First-principles data

We ran DFT-r2SCAN on Ag2OF2 [C2/m] and found that its CBM effective mass is 3.00 m0.

We ran DFT-r2SCAN on NbVCo2Si2 [Pm] and found that its CBM effective mass is 0.42 m0.

We ran r²SCAN+rVV10 on InTe [C2/m] and found that its CBM effective mass is 0.17 m0. When InTe (tetragonal, I4/mcm) is measured, the electron mass is 0.09 m_e.

We ran DFT-r2SCAN on Mg3MnSe4 [P2/c] and found that its CBM effective mass is 0.33 m0.

We ran r²SCAN+rVV10 on C5H9LuN2O8 [C2221] and found that its CBM effective mass is 5.70 m0.

We ran r²SCAN+rVV10 on K2CaCuCl5 [Cmc21] and found that its CBM effective mass is 0.45 m0.

We ran r²SCAN+U on CuMg30MnO32 [P4/mmm] and found that its CBM effective mass is 13.00 m0.

We ran DFT-r2SCAN on Zn3ScGaO6 [R3m] and found that its CBM effective mass is 0.34 m0.

We ran r²SCAN+rVV10 on KAuSe2 [P4/mbm] and found that its CBM effective mass is 0.69 m0.

We ran r²SCAN+rVV10 on CdScInCl6 [P312] and found that its CBM effective mass is 3.30 m0.

We ran r²SCAN+rVV10 on Cd2SnS4 [I-4] and found that its CBM effective mass is 0.22 m0.

When C24H40N2O4 [P-1] is calculated with r²SCAN+rVV10, the CBM effective mass is 20.00 m0.

When Ag3ZnF6 [P21/c] is calculated with DFT-r2SCAN, the CBM effective mass is 34.00 m0.

We ran DFT-r2SCAN on Cd3(AsO4)2 [P-1] and found that its CBM effective mass is 0.30 m0.

When Cs2Se2O5 [Cm] is calculated with r²SCAN+rVV10, the CBM effective mass is 2.50 m0.

When GeClF [P1] is calculated with r²SCAN+rVV10, the CBM effective mass is 1.60 m0.